compound, space group, system, theory, remark, result
W, #229, "freestanding 4.94 nm thick membrane with (110) surface orientation, made, 22 atomic layers", RPBE on rescaled r2SCAN geometries, -, density of states at the Fermi level 0.494 states/(eV atom)
Ru₆₀Ta₁₅N₂₅ (amorphous), -, melt-quenched, PBEsol, "its elements have begun to separate, so it may depend on the cell's size; a learned potential made the glass", N(EF) 0.72 states/(eV atom)
Al₃Hf, #139, "freestanding 0.45 nm thick membrane with (101) surface orientation, made, D022 structure, 5 atomic layers, both faces Al-terminated and cut 0.90 Å above the next Al layer", r2SCAN, -, density of states at the Fermi level 0.497 states/(eV atom)
Au, #225, "freestanding 1.19 nm thick membrane with (111) surface orientation, made, 5 atomic layers, with 6.8 O atoms/nm² adsorbed in an ordered layer on the top face", r2SCAN, partly reconstructed from the ideal cut; the adsorbed layer is unstable against desorbing as molecules, N(EF) per atom of the conductor 0.321 states/(eV atom)